Simulation summary

We ran PET-OMat-S (machine-learned potential) on monoclinic Pt8Bi (C2/m) and found that its V/N is 16.6 Å³/atom.
We ran rVV10 on a sheet of trigonal RhPCl2 (P3m1) (1-layer) (remark: doubtful) and found that its ionization energy is 7.24 eV.
When monoclinic Na3Tl2Br5 (C2/m) is calculated with HSE, the theoretical direct band gap is 4.364 eV.
We ran r²SCAN on a Pb-for-Nb substitution in rhombohedral KNbO3 (1/7 substitution) and found that its substitution energy E_sub is 9.15 eV.